formula & system & functional & remark & result \\
\hline
bare α-Al2O3(0001) & surface O atom (bonded to 3 Al, and to Al of the adsorbate; 0.1 Å below the adsorbate-free surface's top heavy atom; one of 3 alike) beside intact adsorbed Al(NMe2)3, coverage 0.73 per nm² & HSE06 ΔSCF on r²SCAN+rVV10 geometries & its lab check passed, but had no case like this; partly dissociated, with a bond stretched by over 18% & O 1s BE (vs. E$_{vac}$ of the adsorbate-free surface, one-point calibration to experiment) 535.99 eV; XPS chemical shift of O 1s from the substrate component 0.75 eV \\
hydroxylated monoclinic HfO2(001), with 7.6 bridging OH per nm² & surface O atom (bonded to 2 Hf, and to Hf of the adsorbate; 0.5 Å below the adsorbate-free surface's top heavy atom; one of 3 alike) beside the adsorbed product of the step O-H* + O-HfCl3* → (O)2HfCl2* + HCl (earlier: HfCl4 binds at O-H and loses Cl as HCl), coverage 0.95 per nm² & r²SCAN ΔSCF on r²SCAN+rVV10 geometries & its lab check passed, but had no case like this; the product may have lower forms & O 1s BE (vs. E$_{vac}$ of the adsorbate-free surface, one-point calibration to experiment) 535.56 eV; XPS chemical shift of O 1s from the substrate component 0.26 eV; initial-state contribution to the substrate-referenced oxygen 1s binding-energy shift 0.14 eV; screening component of the substrate-referenced oxygen 1s binding-energy shift 0.12 eV \\
hydroxylated hexagonal La2O3(0001), with 10.0 OH per nm² & surface O atom (bonded to 3 La, and to Zr of the adsorbate; 0.4 Å below the adsorbate-free surface's top heavy atom) beside the adsorbed product of the step O-Zr(C5H5)(NMe2)2* + H2O → O-Zr(C5H5)(NMe2)(OH)* + HNMe2 (earlier: ZrCp(NMe2)3 binds at O-H and loses NMe2 as HNMe2), coverage 0.83 per nm² & HSE06 ΔSCF on r²SCAN+rVV10 geometries & its lab check passed, but had no case like this; one of several forms of this termination; the surface is metastable, as it has a lower form; the product may have lower forms; a little less sure, as it converged slowly & O 1s BE (vs. E$_{vac}$ of the adsorbate-free surface, one-point calibration to experiment) 532.21 eV \\
(101) surface of α-cristobalite SiO$_{2}$ with a single-silanol density of 4.9 nm⁻² & O atom (in HIOSb; bonded to H and Sb; accepting an H bond from O, donating an H bond to O) of the adsorbed product of the step O-SbI2* + H2O → O-SbI(OH)* + HI (earlier: SbI3 binds at O-H and loses I as HI), surface coverage 0.61 nm⁻² & PBEsol ΔSCF on r²SCAN+rVV10 geometries & its lab check passed, but had no case like this; the product may have lower forms; less sure, as electrons probably drifted into a level that the hole pulls down & O 1s BE (vs. E$_{vac}$ of the adsorbate-free surface, one-point calibration to experiment) 537.75 eV; XPS chemical shift of O 1s from the substrate component -0.19 eV \\
hydroxylated monoclinic ZrO2(-111), with 4.5 bridging OH per nm² & surface O atom (bonded to 2 Zr, and to Si of the adsorbate; 0.1 Å below the adsorbate-free surface's top heavy atom) beside the adsorbed product of the step O-H* + SiH(NMe2)3 → O-SiH(NMe2)2* + HNMe2, coverage 0.75 per nm² & r²SCAN ΔSCF on r²SCAN+rVV10 geometries & its lab check passed, but had no case like this; the product may have lower forms & O 1s BE (vs. E$_{vac}$ of the adsorbate-free surface, one-point calibration to experiment) 535.26 eV; XPS chemical shift of O 1s from the substrate component 0.60 eV; initial-state contribution to the substrate-referenced oxygen 1s binding-energy shift -0.03 eV; screening component of the substrate-referenced oxygen 1s binding-energy shift 0.63 eV \\
clean (110) surface of tantalum & O atom (in ORu; bonded to Ru, and to 2 Ta of the surface) of reacted RuO4 (split into ORu (on Ta) and 3 × O (on Ta)), surface coverage 0.81 nm⁻² & r²SCAN ΔSCF on r²SCAN+rVV10 geometries & its lab check passed, but had no case like this; other products may be lower & O 1s core-level binding energy (CLBE, Fermi-level reference, aligned to one measured peak) 530.50 eV \\
bare β-Si3N4(0001) & O atom (bonded to C and Si, and to Si of the surface; O-C 1.49 Å, O-Si 1.85 Å, O-surface Si 1.75 Å) of intact adsorbed Si(OEt)4, coverage 0.67 per nm² & HSE06 ΔSCF on r²SCAN+rVV10 geometries & its lab check passed, but had no case like this; the surface is metastable, as it has a lower form; partly dissociated, with a bond stretched by over 18% & O 1s BE (vs. E$_{vac}$ of the adsorbate-free surface, one-point calibration to experiment) 539.13 eV \\
H/Ge(100)-(2×1) (1 ML, one H per dimer atom) & O atom (in C4H10AlO; bonded to C and Al) of the adsorbed product of the step Ge-H* + AlMe2(OiPr) → Ge-AlMe(OiPr)* + CH4, surface coverage 0.78 nm⁻² & PBEsol ΔSCF on r²SCAN+rVV10 geometries & its lab check passed, but had no case like this; the product may have lower forms & O 1s BE (vs. E$_{vac}$ of the adsorbate-free surface, one-point calibration to experiment) 535.87 eV \\
bare Si(100) in the p(2×2) buckled-dimer reconstruction & O atom (in O4Ru; bonded to Ru, and to Si of the surface; O-Ru 2.04 Å, O-surface Si 1.60 Å; one of 2 alike) of reacted RuO4 (inserted into a surface Si-Si bond), surface coverage 0.85 nm⁻² & r²SCAN ΔSCF on r²SCAN+rVV10 geometries & its lab check passed, but had no case like this; other products may be lower & O 1s BE (vs. E$_{vac}$ of the adsorbate-free surface, one-point calibration to experiment) 534.78 eV \\
hydroxylated rutile SnO$_{2}$(110) slab, 4.7 terminal OH and 4.7 μ-OH per nm² & surface O atom (bonded to H and Sn, and to Zn of the adsorbate; 0.1 Å above the adsorbate-free surface's top heavy atom; one of 2 alike) beside the adsorbed product of the step O-H* + O-ZnEt* → (O)2Zn* + C2H6 (earlier: ZnEt2 binds at O-H and loses Et as C2H6), surface coverage 0.78 nm⁻² & r²SCAN ΔSCF on r²SCAN+rVV10 geometries & its lab check passed, but had no case like this; the product may have lower forms & O 1s BE (vs. E$_{vac}$ of the adsorbate-free surface, one-point calibration to experiment) 537.31 eV; XPS chemical shift of O 1s from the substrate component 1.31 eV; initial-state contribution to the substrate-referenced oxygen 1s binding-energy shift 0.27 eV; screening component of the substrate-referenced oxygen 1s binding-energy shift 1.04 eV \\
bare β-Ga$_{2}$O$_{3}$ (010) surface & O atom (bonded to H and C, and to Ga of the surface; donating an H bond to O) of intact adsorbed EtOH, surface coverage 0.73 nm⁻² & HSE06 ΔSCF on r²SCAN+rVV10 geometries & its lab check passed, but had no case like this; the surface is metastable, as it has a lower form & O 1s BE (vs. E$_{vac}$ of the adsorbate-free surface, one-point calibration to experiment) 538.76 eV; XPS chemical shift of O 1s from the substrate component 2.47 eV \\
fluorinated ZnO(10$\bar{1}$0) surface of wurtzite, 11.9 F per nm² & surface O atom (bonded to 2 Zn, and to B of the adsorbate; 1.5 Å below the adsorbate-free surface's top heavy atom) beside reacted BCl3 (split into BCl2 (on O) and Cl (on Zn)), surface coverage 0.75 nm⁻² & PBEsol ΔSCF on r²SCAN+rVV10 geometries & its lab check passed, but had no case like this; the surface is metastable, as it has a lower form; other products may be lower & O 1s BE (vs. E$_{vac}$ of the adsorbate-free surface, one-point calibration to experiment) 538.68 eV; XPS chemical shift of O 1s from the substrate component 1.49 eV \\
amorphous Ta2O5 with 4.7 OH per nm² & surface O atom (bonded to Ta, and to Ta of the adsorbate; 1.0 Å below the adsorbate-free surface's top heavy atom) beside the adsorbed product of the step O-H* + TaCl5 → O-TaCl4* + HCl, coverage 0.79 per nm² & PBEsol ΔSCF on r²SCAN+rVV10 geometries & its lab check passed, but had no case like this; one small patch, and a learned potential made the glass; the surface is metastable, as it has a lower form; the product may have lower forms & O 1s BE (vs. E$_{vac}$ of the adsorbate-free surface, one-point calibration to experiment) 535.99 eV; XPS chemical shift of O 1s from the substrate component 0.65 eV \\